DFT results

crystal, system, theory, remark, result
clean (110) facet of Mo, "full inhibitor layer of benzenethiol (bound by PhSH → C6H5S* + ½ H2), in-plane cell area 1.54 nm², areal density of 2.0 molecules/nm²", rev-vdW-DF2//r2SCAN+rVV10, r2SCAN+rVV10 missed its lab check on layers' densities and losses, layer-averaged reaction energy per molecule -4.51 eV
bare Cu(111), "tricarbonyl(trimethylenemethane)ruthenium adsorbed on a full inhibitor layer of butyltrihydroxysilane (bound by Si(nBu)(OH)3 → SiC4H11O3* + ½ H2; 5.4 per nm²), less one molecule per cell,, 1.48 nm² cell", rev-vdW-DF2//r2SCAN+rVV10, not checked against measurements; the reference layer relaxed to a lower form, "energy of molecular adsorption, with negative values meaning bound -0.33 eV"
clean (110) facet of W, "triethylaluminium adsorbed on a full inhibitor layer of aniline (bound by aniline → C6H6N* + ½ H2; 2.7 per nm²), simulation cell cross-section 1.48 nm²", optB88-vdW//r2SCAN+rVV10, not checked against measurements, "energy of molecular adsorption, with negative values meaning bound -1.38 eV"
"amorphous MoO3 with an OH density of 4.1 nm⁻², as a model of native Mo oxide", "reaction [C2H5O]* + Ru(tmm)(CO)3 → [C2H5O]Ru(tmm)(CO)2* + CO (Ru(tmm)(CO)3 = tricarbonyl(trimethylenemethane)ruthenium) at a full inhibitor layer of ethanol (bound by EtOH + OH* → C2H5O* + H2O; 3.4 per nm²), less one molecule per cell,, simulation cell cross-section 1.46 nm²", rev-vdW-DF2//r2SCAN+rVV10, not checked against measurements; one patch of a glass that a learned potential made, reaction energy from the separated reactants to the adsorbed products 1.08 eV; energy of the separated products relative to the separated reactants 1.23 eV
"Ge(100)-(2×1), with one H on each dimer atom", "Si2H6 adsorbed, 1.28 nm² cell", transition-state theory on rev-vdW-DF2//r2SCAN+rVV10, not checked against measurements, base-10 logarithm of the rate constant for desorption of the intact molecule in s⁻¹ at 150 °C 12.7
product state of O-H* + CoCp2 → O-Co(C5H5)* + CpH on a-SiO2 at 4.1 OH nm⁻², "reaction Co(C5H5)* + H2 → CoH(C5H5)* + H* (with that H on an atom that held the fragment), simulation cell cross-section 1.45 nm²", rev-vdW-DF2//r2SCAN+rVV10, not checked against measurements; a spin crossing wasn't calculated; an unconfirmed saddle; one patch of a glass that a learned potential made; the precursor's own reaction is doubtful; the slab has a lower form, activation barrier from the adsorbed state 1.02 eV; saddle-point energy relative to the isolated reactants 0.14 eV
a-HfO2 with 6.7 F/nm², "reaction Ru(tmm)(CO)3 → Ru(tmm)(CO)2* + CO (Ru(tmm)(CO)3 = tricarbonyl(trimethylenemethane)ruthenium) at a full inhibitor layer of aniline (bound by aniline → aniline*; 3.3 per nm²), less one molecule per cell,, 10 Pa gas pressure, 1.19 nm² cell", transition-state theory on r2SCAN+rVV10, not checked against measurements; one patch of a glass that a learned potential made; the slab has a lower form; with estimated vibrations, "Arrhenius activation energy at 250 °C, relative to the adsorbed state 1.95 eV; log10(A / s⁻¹) for the reaction from the adsorbed state at 250 °C 12.7; log10 of the rate constant from the adsorbed state in s⁻¹ at 250 °C -6.1; log10 of the backward rate constant (s⁻¹) at 250 °C 9.3; lg of the reactive collision probability at the surface at 250 °C -17.6"
amorphous WO3 with 4.1 OH per nm² (a model of tungsten's native oxide), "reaction O-H* + MoCl5 → O-MoCl4* + HCl at a full inhibitor layer of trimethoxy(propyl)silane (bound by Si(nPr)(OMe)3 + H* → SiC5H13O2* + CH4O; 2.0 per nm²), less one molecule per cell,, 1.46 nm² cell", rev-vdW-DF2//r2SCAN+rVV10, not checked against measurements; one patch of a glass that a learned potential made, energy of the separated products relative to the separated reactants -0.15 eV
clean (10-10) facet of Ru, "MoO2Cl2 adsorbed on a full inhibitor layer of (dimethylamino)trimethylsilane (bound by SiMe3(NMe2) → SiC5H14N* + ½ H2; 2.2 per nm²), less one molecule per cell,, 10 Pa gas pressure, 0.92 nm² cell", transition-state theory on rev-vdW-DF2//r2SCAN+rVV10, not checked against measurements; its electronic state is in doubt; r2SCAN+rVV10's magnetism here may be an artefact; with estimated vibrations, "log10 of the fractional coverage of physisorbed or chemisorbed intact molecules in equilibrium with the gas at 400 °C, not counting reactions 0.0"
pristine TiN(100), "bis(ethylcyclopentadienyl)ruthenium adsorbed on a full inhibitor layer of 2,2,6,6-tetramethyl-3,5-heptanedione (enol) (bound by Hthd → C11H19O2* + ½ H2; 1.7 per nm²), simulation cell cross-section 1.78 nm²", transition-state theory on r2SCAN+rVV10, not checked against measurements; its electronic state is in doubt; with estimated vibrations, molecular desorption activation energy from the local Arrhenius slope at 250 °C 0.61 eV; log10 of the attempt frequency for molecular desorption in s⁻¹ at 250 °C 18.2; base-10 logarithm of the rate constant for desorption of the intact molecule in s⁻¹ at 150 °C 11.0; base-10 logarithm of the rate constant for desorption of the intact molecule in s⁻¹ at 250 °C 12.4
GaN(0001) slab in which three of every four top gallium atoms carry OH and the fourth carries H2O, "tricarbonyl(trimethylenemethane)ruthenium adsorbed, simulation cell cross-section 1.05 nm²", r2SCAN+rVV10, the polar slab has an unscreened field; the slab has a lower form, "change in the surface-normal dipole moment per cell on adsorption, positive if its positive end is on the vacuum side 0.11 e Å; zero-point energy correction to the adsorption energy 0.02 eV; harmonic adsorption entropy at 250 °C and 1 bar -173 J/(mol K)"
Co(0001) slab carrying a complete H adlayer in the fcc hollows, "bis(ethylcyclopentadienyl)ruthenium adsorbed, 10 Pa gas pressure, 0.84 nm² cell", transition-state theory on optB88-vdW//r2SCAN+rVV10, not checked against measurements; another reaction may be faster; crowded by its periodic images, "log10 of the fractional coverage of physisorbed or chemisorbed intact molecules in equilibrium with the gas at 250 °C, not counting reactions -2.4"
amorphous Al2O3 with 7.2 OH/nm², "reaction C10H23Si* + H2 → C10H24Si + H* at a full inhibitor layer of (dimethylamino)dimethyl(octyl)silane (bound by SiMe2(nOct)(NMe2) + H* → SiC10H23* + C2H7N; 2.7 per nm²), simulation cell cross-section 1.11 nm²", rev-vdW-DF2//r2SCAN+rVV10, r2SCAN+rVV10 missed its lab check on layers' densities and losses; a lower path may exist; crowded by its periodic images; includes a surface proton's move; one patch of a glass that a learned potential made; other bonds change too; the slab has a lower form, activation barrier from the adsorbed state 2.33 eV
"hydroxylated hexagonal La2O3(0001), with 10.0 OH per nm²", "tricarbonyl(trimethylenemethane)ruthenium adsorbed on a full inhibitor layer of aniline (bound by aniline + OH* → C6H6N* + H2O; 3.3 per nm²), less one molecule per cell,, 1.20 nm² cell", rev-vdW-DF2//r2SCAN+rVV10, "not checked against measurements; the slab has a lower form; the surface has many forms, and lower ones may exist", "energy of molecular adsorption, with negative values meaning bound -0.64 eV"
Si(110) covered by a monolayer of hydrogen (one atom bound to each uppermost Si), "reaction MoCl5 → MoCl4* + Cl* (opening one of the surface's Si-Si bonds), simulation cell cross-section 1.25 nm²", rev-vdW-DF2//r2SCAN+rVV10, not checked against measurements; other bonds change too, reaction energy from the separated reactants to the adsorbed products 0.08 eV
"(0001) surface of wurtzite CoO bearing 5.7 bridging OH groups per square nanometre, representing cobalt native oxide", "reaction O-H* + Mo(PhEt)2 → O-Mo(PhEt)(PhEt·H)* (Mo(PhEt)2 = bis(ethylbenzene)molybdenum), 10 Pa gas pressure, 1.40 nm² cell", transition-state theory on rev-vdW-DF2//r2SCAN+rVV10, "this method missed its lab check on sticking probabilities; a lower path may exist; the product can fall back, so it assumes a further step that takes 1 s; this method nearly closes the oxide's gap; with estimated vibrations", "log10 of net reaction events per site per second at 150 °C, disregarding competing reactions -15.8; log10 of net reaction events per site per second at 250 °C, disregarding competing reactions -15.6; log10 of net reaction events per site per second at 350 °C, disregarding competing reactions -15.4; log10 of net reaction events per site per second at 450 °C, disregarding competing reactions -15.2"
"model Ru native oxide: disordered RuO2 overlayer on Ru(0001), 3.8 OH per nm²", "reaction Hf(NMe2)4 → C8H23HfN4* + H* (by C-H scission; Hf(NMe2)4 = tetrakis(dimethylamido)hafnium) at a full inhibitor layer of butanethiol (bound by BuSH + OH* → C4H9S* + H2O; 3.8 per nm²), less one molecule per cell,, simulation cell cross-section 1.57 nm²", r2SCAN+rVV10, not checked against measurements; its electronic state is in doubt; one patch of a glass that a learned potential made; the reference layer relaxed to a lower form, reaction energy from the separated reactants to the adsorbed products -0.53 eV
bare C54-TiSi2(001), "reaction [C2H5O]* + MoCl5 → Cl* + [C2H5O]MoCl4* at a full inhibitor layer of ethanol (bound by EtOH → C2H5O* + H*; 5.1 per nm²), less one molecule per cell,, 1.57 nm² cell, gas at 10 Pa", transition-state theory on r2SCAN+rVV10, "not checked against measurements; from a constrained structure, not a true saddle; the slab has a lower form; with estimated vibrations", log10(A / s⁻¹) for the reaction from the adsorbed state at 400 °C 13.2; log10 of the rate constant from the adsorbed state in s⁻¹ at 400 °C 4.3
"hydroxylated wurtzite ZnO(0001), with 5.6 bridging OH per nm²", "reaction HfCl4 → HfCl3* + Cl* at a full inhibitor layer of (dimethylamino)trimethylsilane (bound by SiMe3(NMe2) + H* → SiC3H9* + C2H7N; 2.8 per nm²), 1.44 nm² cell", rev-vdW-DF2//r2SCAN+rVV10, not checked against measurements; the polar slab has an unscreened field, saddle-point energy relative to the isolated reactants 0.98 eV; activation barrier from the adsorbed state 1.27 eV
"Si0.5Ge0.5(100):OH,H with OH on Si and H on Ge in each dimer, alternating sides along the row", "reaction Ge-H* + Ru(tmm)(CO)3 → Ge-Ru(CO)3(tmm·H)* (Ru(tmm)(CO)3 = tricarbonyl(trimethylenemethane)ruthenium) at a full inhibitor layer of (dimethylamino)trimethylsilane (bound by SiMe3(NMe2) + H* → SiC3H9* + C2H7N; 3.3 per nm²), less one molecule per cell,, simulation cell cross-section 1.22 nm²", r2SCAN+rVV10, not checked against measurements; one random arrangement of the alloy, reaction energy from the separated reactants to the adsorbed products 0.72 eV
hydroxylated monoclinic ZrO2(-111) with 4.5 bridging OH nm⁻², "reaction O-H* + Ru(cymene)(chd) → O-Ru(cymene)(chd·H)* (Ru(cymene)(chd) = (1,3-cyclohexadiene)(p-cymene)ruthenium), 10 Pa gas pressure, 1.33 nm² cell", transition-state theory on HSE06-D3(BJ)//r2SCAN+rVV10, r2SCAN+rVV10 missed its lab check on sticking probabilities; a lower path may exist; the saddle may be that of another motion; with estimated vibrations, log10 of the rate constant from the adsorbed state in s⁻¹ at 250 °C 2.3
amorphous Si3N4 with 4.3 NH2 and 4.3 NH per nm², "reaction N-H* + Ru(EtCp)2 → N-Ru(EtCp)* + EtCpH (Ru(EtCp)2 = bis(ethylcyclopentadienyl)ruthenium) at a full inhibitor layer of pinacolborane (bound by HBpin + H* → BC6H12O2* + H2; 1.7 per nm²), 1.16 nm² cell, gas at 10 Pa", transition-state theory on r2SCAN+rVV10, not checked against measurements; its edge-sharing tetrahedra may be unusually reactive; one patch of a glass that a learned potential made; the slab has a lower form; with estimated vibrations, "log10 of net reaction events per site per second at 150 °C, disregarding competing reactions -26.6; log10 of net reaction events per site per second at 250 °C, disregarding competing reactions -20.8; log10 of net reaction events per site per second at 350 °C, disregarding competing reactions -17.0"